Simulation summary

Compound  Space group  Functional  Magnetisation [T]
Na2CuVF7 (sodium copper vanadium fluoride)  Pnma, no. 62  r2SCAN+U  0.085